Computed values

When YMgNi (Pmma, #51) is calculated with r2SCAN, the formation energy from the elements is -0.3 eV/atom. When Ba2Pt3ZnSi4 (P-4m2, #115) is calculated with r2SCAN, the plasma frequency is 4.47 eV, the r.m.s. Fermi speed is 5.89 ×10⁵ m/s, the resistivity–mean free path product (ρλ) is 15.1 ×10⁻¹⁶ Ω m², the minimum plasma frequency is 3.17 eV, the maximum plasma frequency is 5.00 eV and the ρ0λ along the best axis is 12.3 ×10⁻¹⁶ Ω m².